Computed values

RbErS2 (#166), -2% uniaxial strain along [1-100] by SevenNet-0 (machine-learned potential) -> total energy per atom referenced to zero strain 2.077 meV/atom, uniaxial stress σ (positive in tension) -1.201 GPa
Zn3STe2 (#21), -2.25% biaxial strain in the (001) plane, other dimensions held by MACE-MPA-0 (machine-learned potential) -> total energy per atom referenced to zero strain 8.923 meV/atom, average in-plane stress (tensile positive) -2.819 GPa
PuTl3 (#221), +4.5% biaxial strain in the (111) plane by DFT (PBEsol) (remark: doubtful) -> total energy per atom referenced to zero strain 31.65 meV/atom
SnGeSi7C3 (#8), -3% biaxial strain in the (001) plane by PET-OMat-S (machine-learned potential) -> total energy per atom referenced to zero strain 19.47 meV/atom, average in-plane stress (tensile positive) -6.553 GPa
FeAl (#221), +3% shear strain between [001] and [110] by MACE-MPA-0 (machine-learned potential) -> total energy per atom referenced to zero strain 4.653 meV/atom, shear stress τ 4.265 GPa
Ga4TeSe3 (#186), +1.5% uniaxial strain along [1-100], other dimensions held by DFT-LDA -> total energy per atom referenced to zero strain 1.605 meV/atom, uniaxial stress σ (positive in tension) 1.329 GPa
Cd4HgSe2Te3 (#160), +3.6% uniaxial strain along [11-20] by r2SCAN meta-GGA -> total energy per atom referenced to zero strain 4.954 meV/atom, uniaxial stress σ (positive in tension) 1.392 GPa
double perovskite Ba2YNbO6, -0.5% uniaxial strain along [111] by MACE-MPA-0+D3(BJ) (machine-learned potential) -> total energy per atom referenced to zero strain 0.195 meV/atom, uniaxial stress σ (positive in tension) -0.823 GPa
Sn4SiCGe4 (#1), +0.5% biaxial strain in the (001) plane by GFN1-xTB (tight binding) -> total energy per atom referenced to zero strain 0.418 meV/atom, average in-plane stress (tensile positive) 0.588 GPa
As2Se3 (C2/m), +2% uniaxial strain along [010] by rev-vdW-DF2 -> total energy per atom referenced to zero strain 2.369 meV/atom, uniaxial stress σ (positive in tension) 1.595 GPa
Cd5HgS3TeSe2 (#8), -0.8% biaxial strain in the (001) plane by SevenNet-0 (machine-learned potential) -> total energy per atom referenced to zero strain 0.601 meV/atom, average in-plane stress (tensile positive) -0.415 GPa
beta-USi2, +3% biaxial strain in the (10-10) plane by PET-OMat-S (machine-learned potential) -> total energy per atom referenced to zero strain 15.96 meV/atom, average in-plane stress (tensile positive) 4.437 GPa
In4BAs3Sb2 (#8), +2% biaxial strain in the (001) plane, other dimensions held by r2SCAN meta-GGA -> total energy per atom referenced to zero strain 8.556 meV/atom, average in-plane stress (tensile positive) 2.465 GPa
ZrTeSe4 (C2/m), +3% biaxial strain in the (100) plane, other dimensions held by PET-OMat-S+D3(BJ) (machine-learned potential) -> total energy per atom referenced to zero strain 16.59 meV/atom, average in-plane stress (tensile positive) 3.227 GPa
TiNi5 (#65), -1.5% biaxial strain in the (001) plane by SevenNet-l3i5 (machine-learned potential) -> total energy per atom referenced to zero strain 3.203 meV/atom, average in-plane stress (tensile positive) -3.114 GPa
Sn2Sb2Te3S2 (#8), -1.5% biaxial strain in the (100) plane by DFT (PBEsol) (remark: doubtful) -> total energy per atom referenced to zero strain 4.851 meV/atom
HfZr2PtAu2Al3 (#38), -3% biaxial strain in the (001) plane by SevenNet-0 (machine-learned potential) -> total energy per atom referenced to zero strain 8.738 meV/atom, average in-plane stress (tensile positive) -2.332 GPa
Mg2CdZn2Se5 (I-4m2), +1.2% uniaxial strain along [100] by PET-MAD-S 1.6 (machine-learned potential) -> total energy per atom referenced to zero strain 0.644 meV/atom, uniaxial stress σ (positive in tension) 0.706 GPa
CdPb4Se5 (#139), +1% biaxial strain in the (110) plane by DFT (PBEsol) -> total energy per atom referenced to zero strain 2.327 meV/atom, average in-plane stress (tensile positive) 1.320 GPa
Fe3Al2Si (P-3m1), +2% biaxial strain in the (0001) plane, other dimensions held by DFT (PBEsol) (remark: doubtful) -> total energy per atom referenced to zero strain 13.93 meV/atom
Mn3Pt4Ni (#65), +3.6% uniaxial strain along [100], other dimensions held by DFT (PBEsol) (remark: doubtful) -> total energy per atom referenced to zero strain 15.13 meV/atom
Mo3RuCN (#44), +1% uniaxial strain along [100] by DFT (PBEsol) -> total energy per atom referenced to zero strain 1.798 meV/atom, uniaxial stress σ (positive in tension) 5.008 GPa
Ga2AlAs3 (#36), -1% uniaxial strain along [100] by MACE-MPA-0+D3(BJ) (machine-learned potential) -> total energy per atom referenced to zero strain 0.670 meV/atom, uniaxial stress σ (positive in tension) -0.939 GPa
monoclinic benzene (C6H6), +3% biaxial strain in the (001) plane, other dimensions held by r2SCAN+D3(BJ)-ATM -> total energy per atom referenced to zero strain 0.803 meV/atom, average in-plane stress (tensile positive) 0.397 GPa
Li2CdSiS2Se2 (#9), +1.5% biaxial strain in the (001) plane by CHGNet 0.3.0 (machine-learned potential) -> total energy per atom referenced to zero strain 1.097 meV/atom, average in-plane stress (tensile positive) 0.505 GPa
Mn2Ga3 (P-3m1), -1.2% biaxial strain in the (0001) plane by PET-OMat-S (machine-learned potential) -> total energy per atom referenced to zero strain 2.945 meV/atom, average in-plane stress (tensile positive) -2.639 GPa
Mo3WTe8 (#44), -0.75% biaxial strain in the (010) plane by r2SCAN+rVV10 -> total energy per atom referenced to zero strain 1.531 meV/atom, average in-plane stress (tensile positive) -1.194 GPa
CaSc2O4 (Pnma), +3.6% shear strain between [100] and [010] by rigid-ion Morse (force field) -> total energy per atom referenced to zero strain 3.467 meV/atom, shear stress τ 2.596 GPa
Al4Se4TeS (#25), -1.5% biaxial strain in the (100) plane by CHGNet 0.3.0 (machine-learned potential) -> total energy per atom referenced to zero strain 1.241 meV/atom, average in-plane stress (tensile positive) -0.480 GPa
N-Nb2O5 (#12), +1% biaxial strain in the (001) plane by DFT (PBEsol) -> total energy per atom referenced to zero strain 3.475 meV/atom, average in-plane stress (tensile positive) 3.899 GPa
BaSrRhH5 (#44), -2.4% uniaxial strain along [100] by MS2 -> total energy per atom referenced to zero strain 1.665 meV/atom, uniaxial stress σ (positive in tension) -1.274 GPa
chalcopyrite CuGaS2 (I-42d), -3.6% biaxial strain in the (110) plane by DFT-LDA -> total energy per atom referenced to zero strain 25.09 meV/atom, average in-plane stress (tensile positive) -6.257 GPa